triclinic SnPbGe₂Si₈ in No. 1, (010) in-plane biaxial strain of +2.4%; DFT (r2SCAN); maximum distance from Ge to its first-shell neighbors 2.751 angstrom; out-of-plane strain ε⊥ for the (010) orientation -1.237 %
orthorhombic Cu₂MnZrS₄ in No. 42; DFT-PBEsol; cell parameter a 7.630 angstrom; unit cell dimension b 7.644 angstrom; c-axis length 10.65 angstrom; theoretical density 4.295 g/cm^3; average distance from each atom to its closest neighbor 2.303 angstrom